Simulation summary

Q: What does N12-SX give for the (0 1 0) surface plane of Mg$_{2}$CdSe$_{3}$ (#9) (thickness t = 12.7 Å)?
A: The ionization potential is 6.60 eV.

Q: What does r2SCAN meta-GGA give for Ca$_{2}$CuAu (#65)?
A: The calculated electronic band gap is 0.00 eV.

Task: estimate the r2SCAN+D3(BJ) result for the (0 1 0) surface plane of HfTi$_{2}$SiO$_{8}$ (#35) (thickness t = 9.7 Å).
Answer: electron affinity χ 5.77 eV

Q: What does HSE06+D3(BJ) give for a neutral Al monovacancy (site 1 of 2) in ordered Al$_{0.5}$Ga$_{0.5}$N (#156) (simulation box of 32 atoms)?
A: The calculated highest occupied to lowest unoccupied eigenvalue gap is 1.329 eV, the net spin magnetic moment per cell is 3 Bohr magnetons and the maximum spin magnetic moment on a single atom is 0.553 Bohr magnetons.

Q: What does DFT (PBEsol) give for AuAg$_{5}$Zn$_{6}$ (#12)?
A: The near-Fermi-level density of states (DOS, window half-width ≈ 0.4 eV) is 0.245 states/eV per atom.

Task: estimate the DFT (PBEsol) result for LaSnO (#129).
Answer: incompressibility 67 GPa

Task: estimate the HSE06 hybrid DFT result for a Zr atom occupying a Hf lattice site (site 1 of 2) in Hf$_{4}$C$_{2}$AsTe (#187) (1 out of 16).
Answer: near-Fermi-level density of states (DOS, window half-width ≈ 0.4 eV) 0.242 states/eV per atom

Task: estimate the HSE06 hybrid DFT result for Fe substituting for Cr in CrMnO4 (Cmcm) (1 in 6) (remark: not the ground state; doubtful: the cell isn't fully relaxed).
Answer: calculated maximum gap around the Fermi energy 1.518 eV, calculated highest occupied to lowest unoccupied eigenvalue gap 1.518 eV, net spin magnetic moment per cell 32 Bohr magnetons and maximum spin magnetic moment on a single atom 4.274 Bohr magnetons

Q: What does PET-OMat-S (machine-learned potential) give for the (11$\bar{2}$0) surface plane of CaLaPd$_{2}$As$_{2}$ (#164) (thickness t = 4.3 Å)?
A: The γ$_{surf}$ is 0.99 J/m^2.

Q: What does r2SCAN+D3(BJ) give for a sheet of orthorhombic SiP2 (Pnma) (3 layers) (remark: doubtful)?
A: The effective mass of electrons is 0.25 m_0.

Q: What does HISS give for the (1 1 0) surface plane of Y$_{4}$Ag$_{3}$Zn (#123) (thickness t = 10.1 Å)?
A: The near-Fermi-level density of states (DOS, window half-width ≈ 0.2 eV) is 0.746 states/eV per atom.

Task: estimate the HSE06 hybrid DFT result for CdHg7S3Te5 (P1).
Answer: calculated highest occupied to lowest unoccupied eigenvalue gap 0.104 eV

Task: estimate the HSE06 hybrid DFT result for CaZrP$_{2}$ (#160) (remark: doubtful: it includes the strain energy of another functional's geometry).
Answer: formation energy per atom -1.33 eV per atom

Q: What does HSE06 hybrid DFT give for the (0 1 0) surface plane of Fe$_{2}$Co$_{2}$Al$_{7}$ (#12) (thickness t = 7.4 Å)?
A: The calculated electronic band gap is 0.00 eV.

Task: estimate the DFT (PBEsol) result for a W atom occupying a Ta lattice site (site 1 of 2) in 6R-TaSe$_{2}$ (#160) (1 out of 8).
Answer: near-Fermi-level density of states (DOS, window half-width ≈ 0.4 eV) 0.588 states/eV per atom

Task: estimate the r2SCAN+D3(BJ)-ATM result for the (10$\bar{1}$0) surface plane of TaAs (#194) (thickness t = 11.6 Å).
Answer: near-Fermi-level density of states (DOS, window half-width ≈ 0.2 eV) 0.555 states/eV per atom

Q: What does vdW-DF-C09 give for Ta substituting for Nb in Ti4NbAl11 (P4mm) (1 in 4)?
A: The near-Fermi-level density of states (DOS, window half-width ≈ 0.4 eV) is 0.433 states/eV per atom.

Task: estimate the r2SCAN meta-GGA result for a neutral Ba monovacancy (4-fold site) in Ba$_{4}$MgIn (#123) (24-atom cell, μ$_{i}$ = μ$_{i}$(pure element)).
Answer: defect formation energy 1.50 eV

Task: estimate the DFT (PBEsol) result for a neutral Zn-on-Cu antisite (site 3 of 3) in AgCu$_{3}$Zn$_{4}$ (#123) (32-atom cell, μ$_{i}$ = μ$_{i}$(pure element)).
Answer: defect formation energy 0.21 eV

Q: What does r2SCAN meta-GGA give for the (11$\bar{2}$0) surface plane of CoCuIn$_{3}$ (#156) (thickness t = 8.8 Å)?
A: The calculated electronic band gap is 0.00 eV.

Q: What does optB86b-vdW give for a sheet of WMoSSe3 (P21/m) (1 layer) (remark: doubtful)?
A: The ionization potential is 5.68 eV.

Task: estimate the r2SCAN+rVV10 result for a neutral Pb-on-Zr antisite (8-fold site) in Zr$_{5}$Pb$_{3}$Sb (#193) (simulation box of 36 atoms).
Answer: near-Fermi-level density of states (DOS, window half-width ≈ 0.4 eV) 0.523 states/eV per atom

Task: estimate the r2SCAN meta-GGA result for the (1 0 0) surface plane of MgTi$_{2}$Ir$_{2}$ (#127) (thickness t = 11.1 Å).
Answer: average distance from each atom to its closest neighbor 2.607 angstrom, slab thickness between the outermost nuclei 9.667 angstrom and shortest interatomic distance d$_{min}$ 2.482 angstrom

Q: What does DFT (PBEsol) give for Mg$_{4}$Pd$_{9}$AuP$_{4}$ (#65) (mid pair) (remark: doubtful)?
A: The E(pair) − E(isolated defects) is 0.007 eV.

Q: What does HSE06 hybrid DFT give for a Fe atom occupying a Mg lattice site in double perovskite MgLa$_{2}$GeO$_{6}$ (1 out of 4)?
A: The substitutional energy is 2.74 eV.

Q: What does HSE06 hybrid DFT give for the (1 1 0) surface plane of Ta$_{3}$Ru$_{2}$Al (#123) (thickness t = 4.2 Å) (remark: doubtful: it includes the strain energy of another functional's geometry)?
A: The γ$_{surf}$ is 2.43 J/m^2.

Task: estimate the DFT (PBEsol) result for the (100) surface of LaCoNiP2 (I-4m2) (3.8 Å film).
Answer: γ$_{surf}$ 1.34 J/m^2

Task: estimate the r2SCAN meta-GGA result for Na substituting for Ta in Ta2O5 (Cmmm) (1 in 8) (remark: doubtful).
Answer: net spin magnetic moment per cell 4 Bohr magnetons

Task: estimate the DFT (PBEsol) result for the (0 1 0) surface plane of HgZn$_{2}$S$_{3}$ (#36) (thickness t = 10.2 Å).
Answer: electron affinity χ 4.52 eV

Q: What does r2SCAN meta-GGA give for a neutral Sr-on-In antisite (site 1 of 5) in SrIrIn$_{6}$ (#51) (simulation box of 32 atoms)?
A: The near-Fermi-level density of states (DOS, window half-width ≈ 0.4 eV) is 0.311 states/eV per atom.

Q: What does DFT-LDA give for an O atom occupying a C lattice site in V$_{4}$In$_{2}$CN (#164) (1 out of 4) (remark: doubtful: it includes the strain energy of another functional's geometry)?
A: The substitutional energy is -2.43 eV.

Task: estimate the r2SCAN meta-GGA result for the (11$\bar{2}$0) surface plane of Cd$_{2}$ZnS$_{2}$Te (#156) (thickness t = 8.3 Å).
Answer: ionization potential 5.67 eV